Formula, Space group, System, Functional, Remark, Result
Co3NiO8, R-3m, "sheet, 2 layers", HSE06 hybrid DFT, -, net magnetic moment 0.25 μB per atom
monoclinic USeO5, No. 11, "nanosheet, number of layers: 1", MACE-MPA-0+D3(BJ) (machine-learned potential), -, formation energy -2.18 eV per atom
tetragonal Ba2Sr2Pd, No. 123, "neutral interstitial nitrogen, supercell size: 30 atoms, reference: pure elements", BEEF-vdW, doubtful: it includes the strain energy of another functional's geometry, formation energy -1.14 eV
W3Ru3Pt2, Pmmm, -, r2SCAN meta-GGA, -, density of states within about 0.4 eV of the Fermi level 0.593 states/eV per atom